DFT results

formula & space group & case & method & result & experiment \\
\hline
Tl4V2O7 & P-3m1 & - & r2SCAN+rVV10 & electron effective mass 1.77 m_e & - \\
monoclinic Hg$_{2}$MoO$_{8}$Te$_{2}$ & C2/c, monoclinic & - & HSE06 hybrid DFT & volume 24.7 Å³/atom & - \\
rhombohedral AsGeNa & R3m, rhombohedral & - & r2SCAN+rVV10 & electron effective mass 0.27 m_e & - \\
hexagonal NaBaP (sodium barium phosphide) & P-62m, hexagonal & - & optB86b-vdW & formation energy -0.87 eV/atom & - \\
monoclinic F$_{3}$Sb & C2, monoclinic & - & HSE06+D3 & formation energy -2.32 eV/atom & F3Sb (orthorhombic, Ama2): formation enthalpy = -915.5 kJ/mol (298 K) \\
CdI2-type Cl$_{2}$Mg & - & - & the Bethe-Salpeter equation (on r2SCAN's bands) & binding energy of the lowest singlet exciton by the Bethe-Salpeter equation 0.669 eV; height of the first bright exciton above the lowest singlet 0.000 meV; total oscillator strength of the first bright exciton 2.43 per nm³; height of the lowest singlet exciton above the lowest triplet 227.9 meV & - \\
rhombohedral CsInMo$_{2}$O$_{8}$ (cesium indium molybdenum oxide) & R-3, rhombohedral & temperature: 300 & r2SCAN meta-GGA & lattice thermal conductivity in its best direction at 300 K by the Boltzmann equation in r2SCAN 1.38 W/(m K); lattice thermal conductivity in its worst direction at 300 K by the Boltzmann equation in r2SCAN 0.53 W/(m K); ratio of the best direction's lattice thermal conductivity to the worst's at 300 K by the Boltzmann equation in r2SCAN 2.63; mean lattice thermal conductivity with one isotope of each element at 300 K by the Boltzmann equation in r2SCAN 1.10 W/(m K); mean width of the phonons, as a share of their frequency, at 300 K by the Boltzmann equation in r2SCAN 5.3 %; share of the lattice thermal conductivity that is tunnelling between modes at 300 K by the Boltzmann equation in r2SCAN 24 % & - \\
tetragonal Cs$_{2}$Ti$_{3}$O$_{7}$ (cesium titanium oxide) & P-42$_{1}$m, tetragonal & - & HSE06 hybrid DFT & calculated band gap 5.57 eV & - \\
elpasolite AlH$_{6}$K$_{2}$Na & - & - & r2SCAN meta-GGA & formation energy -0.35 eV/atom & - \\
orthorhombic NiTa$_{2}$Te$_{5}$ (nickel tantalum telluride) & Cmcm, orthorhombic & - & r2SCAN+rVV10 & density 8.18 g/cm³; energy above competing phases -2 meV/atom; cohesive energy 4.67 eV/atom; states at Fermi level 0.22 per eV per atom & - \\
orthorhombic Li$_{4}$SnS$_{4}$ (lithium tin sulfide) & Pnma, orthorhombic & - & G0W0 from r2SCAN & least direct gap by G0W0 from r2SCAN 4.28 eV; excess of the least direct gap over the band gap by G0W0 from r2SCAN 0.00 eV & band gap = 3.54 eV (orthorhombic) \\
orthorhombic ZnBe$_{4}$S$_{5}$ (zinc beryllium sulfide) & Cmc2$_{1}$, orthorhombic & - & HSE06 hybrid DFT & calculated band gap 4.75 eV & - \\